Calculated properties

When Y₂Rh₂O₇ in Fd-3m is calculated with DFT-r2SCAN, the spectral reflectance R(λ) at 450 nm is 26 %, the spectral reflectance R(λ) at 550 nm is 21 %, the spectral reflectance R(λ) at 633 nm is 17 % and the spectral reflectance R(λ) at 650 nm is 16 %. We ran DFT-r2SCAN on ZrFePd₆ in P4/mmm and found that its spectral reflectance R(λ) at 450 nm is 64 %, its spectral reflectance R(λ) at 550 nm is 62 %, its spectral reflectance R(λ) at 633 nm is 57 % and its spectral reflectance R(λ) at 650 nm is 56 %. When ordered W₀.₈Mo₀.₂Cr in P4/mmm is calculated with DFT-r2SCAN, the spectral reflectance R(λ) at 450 nm is 60 %, the spectral reflectance R(λ) at 550 nm is 58 %, the spectral reflectance R(λ) at 633 nm is 57 % and the spectral reflectance R(λ) at 650 nm is 57 %. When ZrGa₂Al in I-4m2 is calculated with DFT-r2SCAN, the spectral reflectance R(λ) at 450 nm is 56 %, the spectral reflectance R(λ) at 550 nm is 51 %, the spectral reflectance R(λ) at 633 nm is 46 % and the spectral reflectance R(λ) at 650 nm is 46 %.